Calculated properties

crystal & system & method & remark & q(E$_{F}$ = E$_{VBM}$), a-InGaZn$_{4}$O$_{7}$ [e] & equilibrium charge state at E$_{F}$ = E$_{C}$ in a-InGaZn$_{4}$O$_{7}$ [e] \\
\hline
V_Zn near the a-HfO$_{2}$/a-InGaZn$_{4}$O$_{7}$ interface & 2.2 Å into the a-InGaZn$_{4}$O$_{7}$ from interface 1 & DFT-HSE06 & one site in one model; shallow levels aren't counted; the defect moves or rebonds away from this site; includes a wider rearrangement of the stack & 2 & -2 \\